Simulation summary

LiAuS (space group Fddd)
functional: r2SCAN meta-GGA
negative of the reaction energy for O2 uptake: 4.84 eV per molecule
gravimetric O2 uptake in the first step: 13.6 %

Sr3Cd2As4 (space group C2/m)
functional: r2SCAN+rVV10
remark: the crystal is unstable
negative of the reaction energy for O2 uptake: 7.78 eV per molecule

CuSi2P3 (space group Cc, no. 9)
functional: r2SCAN meta-GGA
negative of the reaction energy for O2 uptake: 8.56 eV per molecule
gravimetric O2 uptake in the first step: 30.1 %

PdPtSi (space group Pnma, no. 62), species: O2
functional: r2SCAN meta-GGA
negative of the reaction energy for O2 uptake: 7.38 eV per molecule
gravimetric O2 uptake in the first step: 1.6 %

NaSnN (space group P63mc)
functional: r2SCAN meta-GGA
remark: the crystal is unstable
negative of the reaction energy for O2 uptake: 7.81 eV per molecule

RhPS (space group Pca2_1, no. 29)
functional: r2SCAN+rVV10
negative of the reaction energy for O2 uptake: 4.93 eV per molecule
gravimetric O2 uptake in the first step: 20.1 %

HgAs2 (space group Pna21)
functional: r2SCAN+rVV10
remark: the crystal is unstable
negative of the reaction energy for O2 uptake: 4.44 eV per molecule

lead hexaselenohypodiphosphate (space group P-31c, no. 163)
functional: r2SCAN+rVV10
remark: the crystal is unstable
negative of the reaction energy for O2 uptake: 5.94 eV per molecule

Cs3Au2N3 (space group C2/m, no. 12)
functional: r2SCAN meta-GGA
remark: the crystal is unstable
negative of the reaction energy for O2 uptake: 5.64 eV per molecule

CsTl2Bi3Te6 (space group P-3m1, no. 164)
functional: r2SCAN+rVV10
negative of the reaction energy for O2 uptake: 3.80 eV per molecule
gravimetric O2 uptake in the first step: 0.8 %

Tl3Cu3Nb2S8 (space group C2, no. 5)
functional: r2SCAN+rVV10
negative of the reaction energy for O2 uptake: 5.03 eV per molecule
gravimetric O2 uptake in the first step: 4.2 %

K2LiInP2 (space group Ibam, no. 72)
functional: r2SCAN+rVV10
remark: the crystal is unstable
negative of the reaction energy for O2 uptake: 8.54 eV per molecule